An In atom (bonded to 6 O; 3.35 Å from the defect) at interstitial H (charge -1; as H on metal; nearest metals In at 1.8 Å, In at 1.9 Å, Ga at 3.1 Å, Ga at 3.3 Å and In at 3.3 Å) in amorphous phase of In-Ga-Zn-O with 10:1:1 cation stoichiometry was studied in DFT (r2SCAN) (remark: such values missed their lab check, which had only other elements; a learned potential made the glass; usually not the lowest form at this charge; includes a lasting rearrangement of the glass; the sign means little, as η is near 1), where its indium-115 quadrupolar coupling C_Q equals -142 MHz and its EFG asymmetry parameter η equals 0.91.

Within ωB97M-V//ωB97X-D3(BJ), the gas-phase dissociation GeCl2I2⁺ → GeClI2⁺ + Cl (remark: not checked against measurements) is found to have a dissociation energy at 0 K of 1.87 eV.

the reaction of the OH⁻ anion with In(OH)₂(H₂O)–AsH₂ (model compound for InAs) that cleaves the In–As linkage in water (3 extra explicit H2O, [etchant] = 1 M, hydrolysis pathway) was studied in ωB97M-V/C-PCM//B3LYP-D4 (remark: this method missed its lab check; no saddle was found, so a constrained structure stands in for it; includes the metal's uptake of water; the metal may hold too few waters), where its Gibbs energy of the first transition state relative to the separated reactants (In-As breaks, 25 °C) equals 48.2 kJ/mol.

Within rev-vdW-DF2, the band of the antisymmetric C-H stretch of CH3 bonded to O (5 modes per cell) at the reacting site after the step O-H* + Hf(OMe)4 → O-Hf(OMe)3* + MeOH on hydroxyl-covered (0001) face of alpha-Al₂O₃ with 15.3 bridged OH groups/nm² (1.4 nm² per periodic cell) (remark: such values missed their lab check in r2SCAN+rVV10; the product may have lower forms) is found to have a mean harmonic wavenumber weighted by IR intensity of 2932 1/cm.

In–As bond scission in aqueous In(OH)₂(H₂O)-AsH₂, a molecular model of InAs, by H2O with the aid of NH₃ (explicit solvation by 3 further H2O, 1 mol dm⁻³ etchant, mechanism in which the metal first coordinates the new ligand) was studied in r2SCAN-D4/SMD//B3LYP-D4 (remark: this method missed its lab check; includes the metal's uptake of water; the metal may hold too few waters), where its Gibbs free energy of the reactant complex relative to the separated reactants at 25 °C equals -20.2 kJ/mol, its Gibbs energy of activation Δ‡G for TS1 measured from the isolated reactants (formation of the In-N bond, 25 °C) equals 0.1 kJ/mol, its ΔG for forming the first intermediate, with the bond unbroken and a new non-water ligand on the metal, from the separate reactants at 25 °C equals -30.0 kJ/mol, its relative Gibbs energy of TS2 (3 H transfers, 25 °C, separated reactants = 0) equals 65.0 kJ/mol, its ΔG(separated reactants → Int2) at 25 °C, with the bond still intact and a new ligand other than water on the metal equals 16.3 kJ/mol and its ΔG(TS3, In–N cleavage) vs. separated reactants at 25 °C equals 56.3 kJ/mol.

An O atom (bonded to 4 In; 3.11 Å from the defect) at an O vacancy holding one H (charge +1; as H on metal; the missing O was bonded to 4 In; nearest metals In at 2.1 Å, In at 2.2 Å, In at 2.3 Å, In at 3.0 Å and Ga at 3.3 Å) in amorphous indium gallium oxide with an atomic In:Ga ratio of 3:1 was studied in HSE06 on r2SCAN geometries (remark: such values missed their lab check; a learned potential made the glass), where its electric quadrupole coupling constant C_Q of the O-17 nucleus equals 1.84 MHz.

acid hydrolysis of the Ga–As bond in the GaAs cluster model Ga(OH)₂(H₂O)-AsH₂ by aqueous H₃O⁺ (6 extra explicit H2O, [etchant] = 1 M, hydrolysis pathway) was studied in ωB97M-V/SMD//B3LYP-D4 (remark: this method missed its lab check; includes the metal's uptake of water; the metal may hold too few waters), where its Gibbs free energy of the reactant complex relative to the separated reactants at 25 °C equals -28.6 kJ/mol, its Gibbs energy of the first transition state relative to the separated reactants (3 H transfers, 25 °C) equals 52.5 kJ/mol, its free energy of the intermediate with respect to the isolated reactants at 25 °C (bond unbroken, no new group on the metal center except water) equals -3.8 kJ/mol and its product-complex free energy at 25 °C, referenced to the free reactants equals -16.8 kJ/mol.

Within scalar-relativistic ωB97M-V, a free pair of neutral sulfur and barium atoms (lowest state found, referenced to the free atoms) (remark: not checked against measurements) is found to have an interatomic potential at 2 Å of -1.117 eV and an interatomic potential at 2.2 Å of -3.428 eV.